- CuPt-ordered InGaP2 [R3m], at 3 GPa: PBEsol softest optical mode frequency at q = 0 (negative if unstable) 57.62 cm^-1
- WS2, sheet, +1% uniaxial strain along a shortest lattice vector, other dimensions held: PBE softest optical mode frequency at q = 0 (negative if unstable) 279.2 cm^-1
- NaTlF₄ [No. 166]: PBE softest optical mode frequency at q = 0 (negative if unstable) 106.4 cm^-1
- Al₂NP [No. 156], -2.4% biaxial strain in the (0001) plane: PBEsol softest optical mode frequency at q = 0 (negative if unstable) 142.7 cm^-1
- ordered Sn₀.₅Si₀.₅C [No. 156]: SevenNet-l3i5 (machine-learned potential) softest optical mode frequency at q = 0 (negative if unstable) 85.89 cm^-1
- ordered Zn₀.₈Hg₀.₂Te [No. 44]: Stillinger-Weber (force field) softest optical mode frequency at q = 0 (negative if unstable) 40.29 cm^-1
- ZrNb3O8 [Cmmm]: LDA softest optical mode frequency at q = 0 (negative if unstable) -84.10 cm^-1
- Y₃Sc₄AlN₈ [No. 47]: PET-OMat-S (machine-learned potential) softest optical mode frequency at q = 0 (negative if unstable) 67.82 cm^-1
- AlNbO₄ [No. 115]: LDA (remark: doubtful) softest optical mode frequency at q = 0 (negative if unstable) -51.33 cm^-1
- GeS [R3m]: optB88-vdW softest optical mode frequency at q = 0 (negative if unstable) 123.9 cm^-1
- rutile-type IrO₂, +1.5% biaxial strain in the (001) plane, other dimensions held: vdW-DF-C09 softest optical mode frequency at q = 0 (negative if unstable) 170.0 cm^-1
- TiS₂ [No. 194], -1.5% uniaxial strain along [0001], other dimensions held: rVV10 softest optical mode frequency at q = 0 (negative if unstable) 27.29 cm^-1
- BeZn₂S₂Se [No. 156]: PBE softest optical mode frequency at q = 0 (negative if unstable) 57.20 cm^-1
- LiBiTi₂O₆ [No. 123]: MACE-MPA-0 (machine-learned potential) softest optical mode frequency at q = 0 (negative if unstable) -250.1 cm^-1
- CoPtNi₂Si₄ [No. 6]: SevenNet-0 (machine-learned potential) softest optical mode frequency at q = 0 (negative if unstable) 89.99 cm^-1
- VMoCSi [No. 156]: PBEsol softest optical mode frequency at q = 0 (negative if unstable) 209.7 cm^-1